First-principles data

formula, space group, case, method, result
Ag2CuAsS4, Ama2, -, PBEsol, E_f -0.06 eV atom⁻¹
cubic KZnF₃, -, +2.4% biaxial strain in the (110) plane, WC, theoretical minimum direct band gap 5.203 eV
Al1 Co6, "R-3, No. 148", at 3 GPa, r2SCAN, theoretical band gap 0.00 eV
In4Ga3P5Bi2, R3m, -, r2SCAN, ρ 6.761 g cm⁻³; ⟨d_NN⟩ 2.686 Å; lattice constant a 3.819 Å; length of lattice vector c 72.42 Å; mean distance d_avg of the 6 nearest atoms from the Bi site 3.227 Å
Hf2 S2 Se4 V1, "P3m1, No. 156", on the lattice of Hf2TaS2Se4, rev-vdW-DF2, density of electronic states g(E) within roughly 0.2 eV on either side of the Fermi level 0.305 states/eV per atom; spin polarisation of the electronic states near the Fermi level 78.57 %; largest atomic spin magnetic moment 1.218 μB
Co4 Cu3 Fe1, "Pmmm, No. 47", +2% biaxial strain in the (100) plane, PBEsol, net spin moment 1.15 μ_B/atom
Cl6 Cs2 Hg1 Pb1, "Fm-3m, No. 225", -2.4% uniaxial strain along [111], PBEsol, volume per atom 31.9 A^3/atom
PtSn2Nb2S10, P-3m1, -, rev-vdW-DF2, density of electronic states g(E) within roughly 0.4 eV on either side of the Fermi level 0.275 states/eV per atom